According to r2SCAN+rVV10, a (0 0 1)-oriented surface of KGaSb₄ (Pnma) (remark: may be polar) has a surface energy γ of 0.6 J m-2. According to DFT (r2SCAN), the (10-11) surface of Nb2GaC MAX phase (P63/mmc) has a surface energy γ of 2.2 J m-2. According to DFT (r2SCAN), the (100) surface of Ca4SiN4 (P21/c) has a surface energy γ of 1.2 J m-2. According to DFT (r2SCAN), the (01-12) surface of As4S10 (R3c) has a surface energy γ of 0.0 J m-2. According to DFT (r2SCAN), a (1 0 0)-oriented surface of Ba₆ZrS₈ (Fm3̄m) has a surface energy γ of 0.3 J m-2. At the DFT (r2SCAN) level, a (2 1 1)-oriented surface of Li₂Pd₃B (P4₃32) shows a surface energy γ of 1.4 J m-2. According to DFT (PBEsol), a (101̄0)-oriented surface of TiVGaN (P6₃mc) has a surface energy γ of 1.8 J m-2. At the DFT (r2SCAN) level, a (1 0 0)-oriented surface of AgZnGaTe₃ (C222₁) shows a surface energy γ of 0.3 J m-2.